DFT results

When the reaction Cu(acac)2(g) + SiH(CH3)3(g) → Cu(s) + Si(CH3)3(OC(CH3)(CHC(CH3)(O)))(g) + Hacac(g) (Hacac: acetylacetone (enol), acac: acetylacetonate) is calculated with RPBE//rev-vdW-DF2 (remark: this method missed its lab check, putting depositions too far uphill), the reaction energy without zero-point or thermal corrections is -1.21 eV, the reaction Gibbs energy at 200 °C with all gaseous species at partial pressures of 1 bar is -1.25 eV, the reaction Gibbs energy at 300 °C with all gaseous species at partial pressures of 1 bar is -1.27 eV and the reaction Gibbs energy at 400 °C with all gaseous species at partial pressures of 1 bar is -1.29 eV. We ran RPBE//rev-vdW-DF2 on the reaction Rh(EtCp)(chd)(g) + 9/2 CH3OH(g) → Rh(s) + 13/2 C2H4(g) + 9/2 HCHO(g) (chd: 1,3-cyclohexadiene) (remark: this method missed its lab check, putting depositions too far uphill) and found that its reaction energy without zero-point or thermal corrections is 5.18 eV, its reaction Gibbs energy at 200 °C with all gaseous species at partial pressures of 1 bar is 0.03 eV, its reaction Gibbs energy at 300 °C with all gaseous species at partial pressures of 1 bar is -0.88 eV and its reaction Gibbs energy at 400 °C with all gaseous species at partial pressures of 1 bar is -1.78 eV. We ran rev-vdW-DF2 on the reaction 3 Hf(N(CH3)2)4(g) + 4 NH3(g) → Hf3N4(s) + 12 CH3NCH2(g) + 12 H2(g) (remark: this method missed its lab check, putting depositions too far uphill) and found that its reaction energy without zero-point or thermal corrections is 11.45 eV, its reaction Gibbs energy at 200 °C with all gaseous species at partial pressures of 1 bar is -2.25 eV, its reaction Gibbs energy at 300 °C with all gaseous species at partial pressures of 1 bar is -4.43 eV and its reaction Gibbs energy at 400 °C with all gaseous species at partial pressures of 1 bar is -6.64 eV. When the reaction 2 ScSi(s) + Si2Cl6(g) → 2 ScCl3(s) + 4 Si(s) is calculated with RPBE//rev-vdW-DF2 (remark: not checked against measurements), the reaction energy without zero-point or thermal corrections is -3.87 eV, the reaction Gibbs energy at 200 °C with all gaseous species at partial pressures of 1 bar is -2.81 eV, the reaction Gibbs energy at 300 °C with all gaseous species at partial pressures of 1 bar is -2.60 eV and the reaction Gibbs energy at 400 °C with all gaseous species at partial pressures of 1 bar is -2.41 eV. When the reaction Pt(CH3)2(CO)2(g) + O2(g) → Pt(s) + 4 CO(g) + 3 H2(g) is calculated with RPBE//rev-vdW-DF2 (remark: this method missed its lab check, putting depositions too far uphill), the reaction energy without zero-point or thermal corrections is 0.02 eV, the reaction Gibbs energy at 200 °C with all gaseous species at partial pressures of 1 bar is -3.71 eV, the reaction Gibbs energy at 300 °C with all gaseous species at partial pressures of 1 bar is -4.34 eV and the reaction Gibbs energy at 400 °C with all gaseous species at partial pressures of 1 bar is -4.97 eV. We ran RPBE//rev-vdW-DF2 on the reaction ZrBr4(g) + 4/3 Si3H8(g) → ZrSi2(s) + 2 SiBr2(g) + 16/3 H2(g) (remark: this method missed its lab check, putting depositions too far uphill) and found that its reaction energy without zero-point or thermal corrections is 3.10 eV, its reaction Gibbs energy at 200 °C with all gaseous species at partial pressures of 1 bar is 0.20 eV, its reaction Gibbs energy at 300 °C with all gaseous species at partial pressures of 1 bar is -0.34 eV and its reaction Gibbs energy at 400 °C with all gaseous species at partial pressures of 1 bar is -0.88 eV. We ran rev-vdW-DF2 on the reaction TaBr5(g) + 5 N2H4(g) → TaN(s) + 2 N2(g) + 5 HBr(g) + 5 NH3(g) (remark: this method missed its lab check, putting depositions too far uphill) and found that its reaction energy without zero-point or thermal corrections is -3.98 eV, its reaction Gibbs energy at 200 °C with all gaseous species at partial pressures of 1 bar is -8.77 eV, its reaction Gibbs energy at 300 °C with all gaseous species at partial pressures of 1 bar is -9.57 eV and its reaction Gibbs energy at 400 °C with all gaseous species at partial pressures of 1 bar is -10.38 eV. When the reaction WCl6(g) + 2 (CH3)2NNH2(g) → W(s) + 2 CH3NCH2(g) + N2(g) + 6 HCl(g) is calculated with RPBE//rev-vdW-DF2 (remark: this method missed its lab check, putting depositions too far uphill), the reaction energy without zero-point or thermal corrections is 1.17 eV, the reaction Gibbs energy at 200 °C with all gaseous species at partial pressures of 1 bar is -3.87 eV, the reaction Gibbs energy at 300 °C with all gaseous species at partial pressures of 1 bar is -4.75 eV and the reaction Gibbs energy at 400 °C with all gaseous species at partial pressures of 1 bar is -5.63 eV. We ran RPBE//rev-vdW-DF2 on the reaction TiF4(g) + 37/12 SiH3CH3(g) → TiSi2(s) + 1/3 SiF3CH3(g) + 3/4 SiF4(g) + 13/4 H2(g) + 11/4 CH4(g) (remark: this method missed its lab check, putting depositions too far uphill) and found that its reaction energy without zero-point or thermal corrections is -1.47 eV, its reaction Gibbs energy at 200 °C with all gaseous species at partial pressures of 1 bar is -2.61 eV, its reaction Gibbs energy at 300 °C with all gaseous species at partial pressures of 1 bar is -2.86 eV and its reaction Gibbs energy at 400 °C with all gaseous species at partial pressures of 1 bar is -3.11 eV. When the reaction Ru(hfac)2(CO)2(g) + 11 Zn(C2H5)2(g) → Ru(s) + 11 Zn(g) + 25 C2H4(g) + 6 CO(g) + 12 HF(g) (hfac: hexafluoroacetylacetonate) is calculated with r2SCAN+rVV10//rev-vdW-DF2 (remark: this method missed its lab check, putting depositions too far uphill), the reaction energy without zero-point or thermal corrections is 30.80 eV, the reaction Gibbs energy at 200 °C with all gaseous species at partial pressures of 1 bar is 0.81 eV, the reaction Gibbs energy at 300 °C with all gaseous species at partial pressures of 1 bar is -4.98 eV and the reaction Gibbs energy at 400 °C with all gaseous species at partial pressures of 1 bar is -10.70 eV. When the reaction 11/8 Mo5Si3(s) + MoO2Cl2(g) → 21/8 Mo3Si(s) + SiO2(s) + 1/2 SiCl4(g) is calculated with rev-vdW-DF2 (remark: this method missed its lab check, putting depositions too far uphill), the reaction energy without zero-point or thermal corrections is -3.89 eV, the reaction Gibbs energy at 200 °C with all gaseous species at partial pressures of 1 bar is -3.12 eV, the reaction Gibbs energy at 300 °C with all gaseous species at partial pressures of 1 bar is -2.97 eV and the reaction Gibbs energy at 400 °C with all gaseous species at partial pressures of 1 bar is -2.83 eV. We ran optB88-vdW//rev-vdW-DF2 on the reaction Ir(hfac)(CO)2(g) + 1/2 SiH(CH3)3(g) → Ir(s) + 1/2 Si(CH3)3(OC(CF3)(CHC(CF3)(O)))(g) + 1/2 Hhfac(g) + 2 CO(g) (Hhfac: hexafluoroacetylacetone (enol), hfac: hexafluoroacetylacetonate) (remark: this method missed its lab check, putting depositions too far uphill) and found that its reaction energy without zero-point or thermal corrections is 0.87 eV, its reaction Gibbs energy at 200 °C with all gaseous species at partial pressures of 1 bar is -0.32 eV, its reaction Gibbs energy at 300 °C with all gaseous species at partial pressures of 1 bar is -0.55 eV and its reaction Gibbs energy at 400 °C with all gaseous species at partial pressures of 1 bar is -0.78 eV. When the overall reaction 5 Ti(C6H6)2(g) + 3 SiCl4(g) + 6 H2(g) ⟶ Ti5Si3(s) + 10 C6H6(g) + 12 HCl(g) is calculated with optB88-vdW//rev-vdW-DF2 (remark: this method missed its lab check, putting depositions too far uphill), the reaction energy without zero-point or thermal corrections is 3.69 eV, the reaction Gibbs energy at 200 °C with all gaseous species at partial pressures of 1 bar is -1.89 eV, the reaction Gibbs energy at 300 °C with all gaseous species at partial pressures of 1 bar is -3.08 eV and the reaction Gibbs energy at 400 °C with all gaseous species at partial pressures of 1 bar is -4.24 eV. We ran rev-vdW-DF2 on the reaction Mo(N(CH3)2)4(g) + 2 SiH4(g) → MoSi2(s) + 4 HN(CH3)2(g) + 2 H2(g) (remark: this method missed its lab check, putting depositions too far uphill) and found that its reaction energy without zero-point or thermal corrections is -3.45 eV, its reaction Gibbs energy at 200 °C with all gaseous species at partial pressures of 1 bar is -5.05 eV, its reaction Gibbs energy at 300 °C with all gaseous species at partial pressures of 1 bar is -5.43 eV and its reaction Gibbs energy at 400 °C with all gaseous species at partial pressures of 1 bar is -5.82 eV. When the reaction TaF5(g) + 13/4 SiH2Cl2(g) → TaSi2(s) + 5/4 SiF4(g) + 13/2 HCl(g) is calculated with r2SCAN+rVV10//rev-vdW-DF2 (remark: this method missed its lab check, putting depositions too far uphill), the reaction energy without zero-point or thermal corrections is 2.30 eV, the reaction Gibbs energy at 200 °C with all gaseous species at partial pressures of 1 bar is 0.44 eV, the reaction Gibbs energy at 300 °C with all gaseous species at partial pressures of 1 bar is 0.08 eV and the reaction Gibbs energy at 400 °C with all gaseous species at partial pressures of 1 bar is -0.30 eV. When the reaction Ni2Al3(s) + Ni(CH2CHCH2)2(g) → 3 NiAl(s) + 7/2 C(s) + 5/2 CH4(g) is calculated with optB88-vdW//rev-vdW-DF2 (remark: this method missed its lab check, putting depositions too far uphill), the reaction energy without zero-point or thermal corrections is -4.60 eV, the reaction Gibbs energy at 200 °C with all gaseous species at partial pressures of 1 bar is -5.43 eV, the reaction Gibbs energy at 300 °C with all gaseous species at partial pressures of 1 bar is -5.59 eV and the reaction Gibbs energy at 400 °C with all gaseous species at partial pressures of 1 bar is -5.74 eV. When the reaction of MoF6 gas with 6 SiH(CH3)3 gas to form solid molybdenum, 6 SiF(CH3)3(g) and 3 H2(g) is calculated with RPBE//rev-vdW-DF2 (remark: this method missed its lab check, putting depositions too far uphill), the reaction energy without zero-point or thermal corrections is -6.32 eV, the reaction Gibbs energy at 200 °C with all gaseous species at partial pressures of 1 bar is -7.51 eV, the reaction Gibbs energy at 300 °C with all gaseous species at partial pressures of 1 bar is -7.73 eV and the reaction Gibbs energy at 400 °C with all gaseous species at partial pressures of 1 bar is -7.97 eV. We ran rev-vdW-DF2 on the reaction 19/7 Mo5Si3(s) + Mo((CH3)3CN)2(N(CH3)2)2(g) → 18/7 MoSi2(s) + Si3N4(s) + 12 MoC(s) + 15 H2(g) (remark: this method missed its lab check, putting depositions too far uphill) and found that its reaction energy without zero-point or thermal corrections is -3.82 eV, its reaction Gibbs energy at 200 °C with all gaseous species at partial pressures of 1 bar is -13.99 eV, its reaction Gibbs energy at 300 °C with all gaseous species at partial pressures of 1 bar is -15.39 eV and its reaction Gibbs energy at 400 °C with all gaseous species at partial pressures of 1 bar is -16.83 eV. When the reaction Sc(Me-amd)Cp2(g) + 3/2 SiCl4(g) → ScSi(s) + 1/2 SiCl2(g) + 7 C2H2(g) + N2(g) + 5 HCl(g) (Me-amd: N,N'-dimethylacetamidinate) is calculated with RPBE//rev-vdW-DF2 (remark: this method missed its lab check, putting depositions too far uphill), the reaction energy without zero-point or thermal corrections is 20.75 eV, the reaction Gibbs energy at 200 °C with all gaseous species at partial pressures of 1 bar is 11.32 eV, the reaction Gibbs energy at 300 °C with all gaseous species at partial pressures of 1 bar is 9.62 eV and the reaction Gibbs energy at 400 °C with all gaseous species at partial pressures of 1 bar is 7.91 eV. When the reaction Ni(Me-amd)2(g) + 7 CH3CH(CH3)OH(g) → Ni(s) + 7 CH3C(CH3)O(g) + 2 N2(g) + 8 CH4(g) (Me-amd: N,N'-dimethylacetamidinate) is calculated with optB88-vdW//rev-vdW-DF2 (remark: this method missed its lab check, putting depositions too far uphill), the reaction energy without zero-point or thermal corrections is -2.28 eV, the reaction Gibbs energy at 200 °C with all gaseous species at partial pressures of 1 bar is -9.88 eV, the reaction Gibbs energy at 300 °C with all gaseous species at partial pressures of 1 bar is -11.24 eV and the reaction Gibbs energy at 400 °C with all gaseous species at partial pressures of 1 bar is -12.59 eV. We ran r2SCAN+rVV10//rev-vdW-DF2 on the reaction Ta(CH3)3Cl2(g) → 3/5 TaC(s) + 3/20 C(s) + 2/5 TaCl5(g) + 9/4 CH4(g) (remark: this method missed its lab check, putting depositions too far uphill) and found that its reaction energy without zero-point or thermal corrections is -2.43 eV, its reaction Gibbs energy at 200 °C with all gaseous species at partial pressures of 1 bar is -3.16 eV, its reaction Gibbs energy at 300 °C with all gaseous species at partial pressures of 1 bar is -3.31 eV and its reaction Gibbs energy at 400 °C with all gaseous species at partial pressures of 1 bar is -3.45 eV. When the reaction 4 Cu(s) + Cu(hfac)2(g) → 5 CuF2(s) + 8 C(s) + 2 CO2(g) + 2 HF(g) (hfac: hexafluoroacetylacetonate) is calculated with rev-vdW-DF2 (remark: this method missed its lab check, putting depositions too far uphill), the reaction energy without zero-point or thermal corrections is -5.39 eV, the reaction Gibbs energy at 200 °C with all gaseous species at partial pressures of 1 bar is -7.35 eV, the reaction Gibbs energy at 300 °C with all gaseous species at partial pressures of 1 bar is -7.71 eV and the reaction Gibbs energy at 400 °C with all gaseous species at partial pressures of 1 bar is -8.06 eV. We ran r2SCAN+rVV10//rev-vdW-DF2 on the reaction 4 Ti(CH3)Cl3(g) + 3/2 N2H4(g) → TiN(s) + 3 TiCl4(g) + 4 CH3(g) + 2 NH3(g) (remark: this method missed its lab check, putting depositions too far uphill) and found that its reaction energy without zero-point or thermal corrections is 0.72 eV, its reaction Gibbs energy at 200 °C with all gaseous species at partial pressures of 1 bar is -1.68 eV, its reaction Gibbs energy at 300 °C with all gaseous species at partial pressures of 1 bar is -2.10 eV and its reaction Gibbs energy at 400 °C with all gaseous species at partial pressures of 1 bar is -2.51 eV. When the reaction 6 Mo2N(s) + (CH3)2NNH2(g) → 2 Mo2C(s) + 8 MoN(s) + 4 H2(g) is calculated with RPBE//rev-vdW-DF2 (remark: not checked against measurements), the reaction energy without zero-point or thermal corrections is -1.44 eV, the reaction Gibbs energy at 200 °C with all gaseous species at partial pressures of 1 bar is -3.46 eV, the reaction Gibbs energy at 300 °C with all gaseous species at partial pressures of 1 bar is -3.69 eV and the reaction Gibbs energy at 400 °C with all gaseous species at partial pressures of 1 bar is -3.93 eV.